Calculated properties

Compound & Case & Functional & Remark & Transition-state energy relative to the separately adsorbed products [eV] \\
\hline
Si$_2$H$_6$* → SiH$_3$SiH$_2$* + H* on Mo(110) precovered with 7.1 F/nm² & slab area 1.12 × 10⁻¹⁴ cm² per cell & rev-vdW-DF2 & this method missed its lab check on clean surfaces' barriers; the layer rearranges into a higher form than its reference, and a lower one may exist; an adsorbate has partly split; the barrier may be far too high, as the path may not begin at the reactant's lowest pose & 1.56 \\